Calculated properties

apatite-type Pb5(PO4)3I by r²SCAN → r2SCAN gap without the coupling 2.65 eV
Mn2CrSi (Fm-3m) by r²SCAN + SOC → orbital moments (spins along a, Mn) 0.014 μB, orbital moments (spins along a, Cr) -0.018 μB
TiMo (Imma) by r²SCAN → resistivity times mean free path along worst axis 11.6 ×10⁻¹⁶ Ω m²
AgSn4Te5 (I4/mmm) by r²SCAN+rVV10 (remark: metallic, and in good metals electrons carry most of the heat) → bulk over shear modulus 2.23, longitudinal sound speed 3.41 km/s, transverse sound speed 1.81 km/s, mean sound speed 2.02 km/s, Debye temperature 194 K, minimum lattice thermal conductivity 0.41 W/(m K)
GaAs3O9 (Cc) by r²SCAN → mean Bader charge (Ga) 2.13 e, mean Bader charge (As) 2.89 e, mean Bader charge (O) -1.20 e
Ca3Nd2UN6 (C2/m) by r²SCAN → electrons per atom (filled shells, N 2p) 4.2, band centre from the valence band top (filled shells, N 2p) -1.30 eV
CoCmO3 (R-3c) by r²SCAN+U → mean electron mass 0.80 m_e
K2NiVS4 (Fddd) by r²SCAN shifted to the HSE06 gap → refractive index at 589 nm (along a) 2.98, refractive index at 589 nm (along b) 2.88, refractive index at 589 nm (along c) 2.28